Simulation summary

Task: estimate the the study of a defect (r2SCAN, against HSE06's band edges) result for a C-on-S substitution in zinc-blende beryllium sulphide.
Answer: ΔHf of the defect at EF = E_VBM + Eg/2 in its most favorable growth limit 3.80 eV